DFT results

We ran PBE+D3(BJ) on VS2 (#164) and found that its density of states within about 0.4 eV of the Fermi level is 0.601 states/eV per atom. When ScInAlAs3 (#156) is calculated with PBEsol, the density of states within about 0.4 eV of the Fermi level is 0.304 states/eV per atom. We ran r2SCAN on HfZrN2 (Pmma) and found that its density of states within about 0.4 eV of the Fermi level is 0.234 states/eV per atom. We ran optB88-vdW on alpha-MoB2 and found that its density of states within about 0.4 eV of the Fermi level is 0.514 states/eV per atom. We ran r2SCAN on a neutral Cu vacancy (next to 5 Al and 7 Cu) in Cu3Al (P21/m) (32-atom cell) and found that its density of states within about 0.4 eV of the Fermi level is 0.276 states/eV per atom. We ran r2SCAN on Bi at the Ge position (site 1 of 2) in ordered Ge0.4Sn0.6 (#12) (1 in 12) and found that its density of states within about 0.4 eV of the Fermi level is 0.176 states/eV per atom. When Hf3TiC2N2 (P4mm) is calculated with PBE, the density of states within about 0.4 eV of the Fermi level is 0.239 states/eV per atom. We ran r2SCAN on Se at the N position in Zr2CN (#166) (1 in 7) and found that its density of states within about 0.4 eV of the Fermi level is 0.258 states/eV per atom.